## Fe5O8 (space group C2/m), at 300 K
r2SCAN+U results
lattice thermal conductivity (a): 5.2 W/(m K)
lattice thermal conductivity (b): 7.0 W/(m K)
lattice thermal conductivity (c): 7.4 W/(m K)